DFT results

Compound, Space group, Theory, Enthalpy of formation [eV per atom]
TlKGeCl₆, F4̄3m, r²SCAN+rVV10, -1.43